Simulation summary

The etch step (*Ge)2GeF2 + HF(g) + H2O(g) → (*Ge)GeF3 + *GeH + H2O(g) (HF breaking the Ge-Ge back bond, with H2O as the proton's relay; once the site has reacted with 1 HF) on H-terminated Ge(100)-(2×1) (one H per dimer atom) (A_cell = 1.28 nm²) was studied in r2SCAN+rVV10 (remark: so low a frequency is only rough), where its lower-bound value of the transition structure's imaginary frequency equals 67 cm^-1.
The etch step *Ga + *OH + HF(g) → *Ga-F + H2O(g) (HF turning OH into H2O) on GaN(10-10) passivated with a single OH on every outermost Ga and a single H on every outermost N (A_cell = 0.99 nm²) was studied in r2SCAN+rVV10 (remark: so low a frequency is only rough), where its lower-bound value of the transition structure's imaginary frequency equals 161 cm^-1.
Within r2SCAN+rVV10, the reaction O-HfCl3* + N2H4 → O-HfCl2(NHNH2)* + HCl (co-reactant's ligand exchange; following O-H* + HfCl4 → O-HfCl3* + HCl; the grafted Hf is bonded to one O and one OH of the surface) on α-cristobalite SiO2(101) with 4.9 single silanols per nm² (1.63 nm² cell) (remark: the saddle may be that of another motion) is found to have a lower bound on the imaginary mode frequency at the first-order saddle point of 24 cm^-1.
Within r2SCAN+rVV10, the etch step (*Si)2(*SiCl)SiCl + CF2(g) → (*Si)(*SiCl)SiCl-CF2-*Si (CF2 inserting into the Si-Si back bond) on Si(100)-(2×1), with one Cl on each dimer atom (1.18 nm² cell) (remark: so low a frequency is only rough) is found to have a lower-bound value of the transition structure's imaginary frequency of 89 cm^-1.
Within r2SCAN+rVV10, the reaction N-H* + AlMe2(OiPr) → N-AlMe2* + iPrOH (AlMe2(OiPr) = isopropoxodimethylaluminium) on amorphous Si3N4 film surface with NH2 and NH site densities of 4.3 and 4.3 nm⁻², respectively (in-plane cell area 1.16 nm²) (remark: one patch of a glass that a learned potential made; the slab has a lower form) is found to have a minimum possible magnitude of the transition state's imaginary frequency of 987 cm^-1 and a ΔE_ZPE of the transition state with respect to the isolated reactants of -0.02 eV.
The etch step *ZrF5 + HCl(g) → *ZrF5-Cl + H (on 1 O) (HCl splitting its H-Cl bond) on fluorinated monoclinic ZrO2(-111), with 18.0 F per nm² (A_cell = 1.33 nm²) was studied in r2SCAN+rVV10 (remark: the surface is metastable, as it has a lower form; so low a frequency is only rough), where its lower-bound value of the transition structure's imaginary frequency equals 27 cm^-1.
Within r2SCAN+rVV10, the etch step (*Ge)(*GeH)(*Si)Si(OH) + H2O(g) + H2O(g) → (*GeH)(*Si)Si(OH)2 + *GeH + H2O(g) (H2O breaking the Si-Ge back bond, with a second H2O as the proton's relay) on hydrogen-passivated Si0.5Ge0.5(100)-2×1 surface with a single H bonded to every dimer atom (Si site with initial bond lengths Si–O 1.66 Å, Si–Si 2.36 Å, Si–Ge 2.40 and 2.47 Å, cleavage of the 2.40 Å bond, 1.22 nm² surface cell) (remark: one random arrangement of the alloy) is found to have a lower-bound value of the transition structure's imaginary frequency of 773 cm^-1.
The etch step *Ga + *OH + HF(g) → *Ga-F + H2O(g) (HF turning OH into H2O) on hydroxylated β-Ga2O3(010), with 5.8 terminal OH and 5.8 bridging OH per nm² (A_cell = 1.37 nm²) was studied in r2SCAN+rVV10 (remark: so low a frequency is only rough), where its lower-bound value of the transition structure's imaginary frequency equals 143 cm^-1.